Simulation summary

Crystal	Case	Method	Remark	¹⁷O quadrupole coupling constant (C_Q) [MHz]	EFG asymmetry parameter η
InGaZnO4 (amorphous, quench rate = 3 K/ps)	O atom (bonded to 3 In and 1 Zn; 3.70 Å from the defect) at an O vacancy holding one H (charge -1; as H on metal; the missing O was bonded to 2 Ga and 1 Zn; nearest metals Ga at 1.6 Å, Zn at 1.7 Å, Ga at 2.1 Å, Ga at 3.1 Å and Zn at 3.5 Å)	r²SCAN	such values missed their lab check; a learned potential made the glass; it may ionize in a larger cell; metals trap two of the electrons, and in HSE06 such forms are almost never as stable as charge +1	-2.65	0.76